First-principles data

HSE06 predicts that the hydrogen-manganese pair (Hᵢ–Mn(Ga)) in wurtzite GaN (P6₃mc) (charge +1, spin 2, about Cs symmetry, nucleus: Mn with 4 N at 1.89 to 2.43 Å, 1 H at 1.94 Å and 2 Ga at 2.72 Å, part of the defect and with the most spin) (remark: transition-metal guests' couplings missed their lab check; the orbital term is left out, and may be large) has an A_iso(⁵⁵Mn) of 25.2 MHz and a ⁵⁵Mn dipolar HFC constant (A∥ − A_iso)/2 of 21.1 MHz. HSE06 gives manganese at the silicon position (Mn(Si)) in 3C-SiC (F4̄3m) (3C polytype, charge +1, spin 1, about Td symmetry, nucleus: Mn with 4 C at 1.92 Å, part of the defect and with the most spin) (remark: transition-metal guests' couplings missed their lab check; may be spin-contaminated; the orbital term is left out, and may be large) an A_iso(⁵⁵Mn) of -65.5 MHz and a ⁵⁵Mn dipolar HFC constant (A∥ − A_iso)/2 of 0.00 MHz. DD-PBE0 on HSE06 geometries predicts that manganese at the aluminum position (Mn(Al)) in corundum (Al₂O₃) (charge 0, spin 2, about C1 symmetry, nucleus: Mn with 6 O at 1.88 to 2.08 Å, part of the defect and with the most spin) (remark: transition-metal guests' couplings missed their lab check; the orbital term is left out, and may be large) has an A_iso(⁵⁵Mn) of -151 MHz and a ⁵⁵Mn dipolar HFC constant (A∥ − A_iso)/2 of -35.2 MHz. DD-PBE0 on HSE06 geometries gives Mn on Hf's site in HfSiO4 (I41/amd) (charge -2, spin 5/2, about D2d symmetry, nucleus: Mn with 8 O at 2.17 to 2.42 Å, part of the defect and with the most spin) (remark: transition-metal guests' couplings missed their lab check; the orbital term is left out, and may be large) an A_iso(⁵⁵Mn) of -177 MHz and a ⁵⁵Mn dipolar HFC constant (A∥ − A_iso)/2 of -1.41 MHz. HSE06 predicts that Mn on Zr's site in monoclinic ZrO2 (P21/c) (charge +2, spin 1/2, about C1 symmetry, nucleus: Mn with 6 O at 1.84 to 2.00 Å, part of the defect and with the most spin) (remark: transition-metal guests' couplings missed their lab check; the ground state is unsure; may be spin-contaminated; the orbital term is left out, and may be large) has an A_iso(⁵⁵Mn) of -336 MHz and a ⁵⁵Mn dipolar HFC constant (A∥ − A_iso)/2 of 16.7 MHz. r2SCAN on HSE06 geometries gives Mn on Ti's site in rutile TiO2 (P42/mnm) (charge -1, spin 2, about D2h symmetry, nucleus: Mn with 6 O at 1.94 to 2.09 Å, part of the defect and with the most spin) (remark: transition-metal guests' couplings missed their lab check; the orbital term is left out, and may be large) an A_iso(⁵⁵Mn) of -106 MHz and a ⁵⁵Mn dipolar HFC constant (A∥ − A_iso)/2 of 27.2 MHz.